First-principles data

r²SCAN+rVV10 run on bulk AlF3 crystal (space group R-3c), etch reaction AlF3(s) + 3 C2H6(g) → Al(C2H5)3(g) + 3 HF(g) finished: overall reaction energy per removed atom = 9.70 eV
ωB97M-V//r²SCAN+rVV10 run on bulk HfF4 (space group C2/c), etch reaction HfF4(s) + 3 CF3COOH(g) → HfF(CF3COO)3(g) + 3 HF(g) (remark: only r2SCAN+rVV10 has a lab check's verdict) finished: overall reaction energy per removed atom = 3.15 eV